DFT results

Compound	Symmetry	System	Method	Remark	Result
ordered Ga4P2.5Sb0.5Bi	R3m, #160	-	PW91	-	density of states within about 0.4 eV of the Fermi energy 0.117 states/eV per atom
LiV2O4 spinel	-	Fd-3m symmetry before optimization	vdW-DF	-	density of states within about 0.4 eV of the Fermi energy 0.654 states/eV per atom; spin polarization near E_F 90.69 %; largest local spin magnetic moment μ_spin 1.412 μB; relative energy vs. the P21/m polymorph -58.47 meV/atom
NbV2WSi8	Pmmm, #47	-	DFT-PBEsol	-	density of states within about 0.4 eV of the Fermi energy 0.344 states/eV per atom
Li4MnCo3O8	R-3m	-	DFT-r2SCAN	doubtful: the average over energy may be far from the value at the Fermi level itself, and can even change the other way	density of states within about 0.4 eV of the Fermi energy 0.318 states/eV per atom; spin polarization near E_F -39.12 %